Computed values

Calculations on Pt6BeHg2 in P-3m1 with r²SCAN yield a formation energy of -0.1 eV per atom.
Calculations on Cs2ThO3 in C2/m with r2SCAN+rVV10 yield a formation energy of -2.8 eV per atom.
Calculations on LiBiO2 in Ibam with r²SCAN yield a formation energy of -1.6 eV per atom.
With r²SCAN, we obtain for half-Heusler TiNiSb a formation energy of -0.6 eV per atom.
Calculations on Pb(OH)3 in P3 with r2SCAN+rVV10 yield a formation energy of -1.1 eV per atom.
With GGA-PBE, we obtain for TiTa4O5 in C2/m a formation energy of -1.8 eV per atom.
Calculations on CrSCl in P-3 with r2SCAN+rVV10 yield a formation energy of -1.3 eV per atom.
Calculations on Cs2ReI6 in Fm-3m with r²SCAN yield a formation energy of -0.9 eV per atom.
With r²SCAN, we obtain for TlYI4 in P-62m a formation energy of -1.4 eV per atom.
With r2SCAN+rVV10, we obtain for RuOF2 in Pm a formation energy of -1.7 eV per atom.
Calculations on (Se3S3)(Cl2)3 in P1 with r2SCAN+D4 yield a formation energy of -0.1 eV per atom.
With r²SCAN, we obtain for TiTa3B2N2 in Pmmn a formation energy of -1.2 eV per atom.
Calculations on RbScTe2 in R-3m with r²SCAN yield a formation energy of -1.5 eV per atom.
With r²SCAN, we obtain for KMgN in Cmce a formation energy of -0.3 eV per atom.
With r²SCAN, we obtain for La2(CN2)3 in C2/m a formation energy of -0.9 eV per atom. As measured, La2(CN2)3 (phase not stated) has a formation enthalpy of -229 kcal/mol, or -0.903 eV/atom (298 K).
With r²SCAN, we obtain for BaNiN in Pnma a formation energy of -0.6 eV per atom.
Calculations on UW3N6 in P63/mcm with r²SCAN yield a formation energy of -1.0 eV per atom.
Calculations on U2HfO6 in P21/m with r²SCAN yield a formation energy of -3.6 eV per atom.
Calculations on Co3Rh3Ga2B in P-62m with r²SCAN yield a formation energy of -0.3 eV per atom.
With r²SCAN, we obtain for BeCO3 in C2221 a formation energy of -2.0 eV per atom. In experiments on BeCO3 (phase not stated), the formation enthalpy is -245 kcal/mol, or -2.12 eV/atom (298.15 K).
With r2SCAN+rVV10, we obtain for K2NiBr6 in Fm-3m a formation energy of -1.1 eV per atom.
Calculations on Cs2CrF4 in P21/c with r2SCAN+U+rVV10 yield a formation energy of -2.9 eV per atom.
Calculations on Li2RuO4 in Pc with r²SCAN yield a formation energy of -1.5 eV per atom.
With r²SCAN, we obtain for Na3Be3SiAs2 in P-6m2 a formation energy of -0.3 eV per atom.
With r2SCAN+rVV10, we obtain for RhSCl in P21/m a formation energy of -0.8 eV per atom.
With r2SCAN+rVV10, we obtain for Rb3Th2Cl9 in R-3c a formation energy of -2.3 eV per atom.
Calculations on VPS3 in C2/m with r2SCAN+rVV10 yield a formation energy of -0.8 eV per atom.
With r2SCAN+D4, we obtain for P2NBrCl6 in C2/c a formation energy of -0.7 eV per atom.
With HSE06, we obtain for MgPuO2(OH)4·2H2O in P-1 a formation energy of -1.5 eV per atom.
With r²SCAN, we obtain for Ta3Mo2Ni2C3 in I4/mmm a formation energy of -0.4 eV per atom.
Calculations on SrNi5GeSi2 in Cmcm (NSP calculation) with r²SCAN yield a formation energy of -0.5 eV per atom.
Calculations on WRe2Ni2Os in P21/m with r²SCAN yield a formation energy of 0.0 eV per atom.